[r²SCAN] HfCo2B2 (I4/mmm), substitutional P on the B site, site fraction 1/10: density of states N(E) averaged over approximately EF ± 0.4 eV = 0.388 states/eV per atom
[r²SCAN] FrZnBi (P-6m2): density of states N(E) averaged over approximately EF ± 0.2 eV = 0.067 states/eV per atom
[PBEsol+SOC] PbFCl-type CeOCl (P4/nmm), (100) surface, 4.0 Å film: surface energy per unit area = 0.49 J/m2
[PBEsol+D3(BJ)] antifluorite Mg2Ge (Fm-3m), (111) surface, 14.7 Å film: calculated minimum direct band gap = 0.834 eV; vs experiment: bulk Mg2Ge (fluorite, Fm-3m): smallest direct gap = 1.6 eV (Γ15 to Γ1 transition, from optical spectra)
[PET-OMAD-S (machine-learned potential)] CsGaP (Immm) (remark: without LO-TO splitting): highest-frequency Γ mode without LO–TO splitting = 350 1/cm
[HSE06] Ti2RhCuAl8 (P4/mmm), substitutional Si on the Al site (next to 5 Al, 2 Rh and 2 Ti), site fraction 1/16: substitutional energy = -0.36 eV
[PET-OMAD-S (machine-learned potential)] Ti8V4PdAu3 (Cm): bulk elastic modulus = 155 GPa
[LDA] (100)-oriented D022 TaNi3 surface, thickness t = 3.6 Å: work function = 4.89 eV